Ca$_2$LiZn$_3$Al$_4$ [P$\bar{4}$m2, tetragonal] | hybrid DFT (HSE06) (remark: doubtful: it includes the strain energy of another functional's geometry) | energy of formation -0.20 eV/atom
MnNi$_3$S$_4$ [P$\bar{4}$3m, cubic] | DFT (r2SCAN) | energy of formation -0.55 eV/atom